Computed values

RhAl (space group Pm-3m), Co migration by the vacancy mechanism, on Rh's site, paired with a vacancy of Rh / RPBE on r2SCAN geometries (remark: not checked against measurements) / binding energy of the solute–vacancy pair (positive values mean binding) 0.05 eV
a-InZnO (In:Zn = 5:1), O atom (bonded to 4 In at 2.10 to 2.34 Å), non-defective cell, melt-quench realization 6 / r2SCAN with semicore states (remark: such values missed their lab check; a learned potential made the glass) / ¹⁷O NMR quadrupolar coupling parameter C_Q -2.09 MHz
the gas-phase ligand exchange Al(CH3)2Cl + BCl3 → Al(CH3)Cl2 + BCl2CH3 / transition-state theory with Eckart tunneling on PBE0-D3(BJ)//ωB97X-D3(BJ) (remark: not checked against measurements) / log10 k$_{HPL}$ at 100 °C (k in cm³/molecule/s) -16.3 / log10 k$_{HPL}$ at 200 °C (k in cm³/molecule/s) -16.0 / log10 k$_{HPL}$ at 300 °C (k in cm³/molecule/s) -15.8 / log10 k$_{HPL}$ at 400 °C (k in cm³/molecule/s) -15.6
a-GaZnO (Ga:Zn = 5:1), O atom (bonded to 3 Ga; 2.58 Å from the defect) at interstitial H (charge -1; as H on metal; nearest metals Zn at 1.7 Å, Ga at 1.7 Å, Ga at 2.6 Å, Ga at 2.6 Å and Ga at 3.3 Å) / r2SCAN (remark: not checked against measurements; a learned potential made the glass; usually not the lowest form at this charge; without the cell's charged background, about 0.2 eV higher per unit of positive charge; with the core hole its sign may differ) / ΔE$_B$(O 1s, initial state) with respect to the pristine-film O average 0.36 eV / initial-state contribution to the O 1s binding energy shift, referenced to the same atom with no defect present -0.16 eV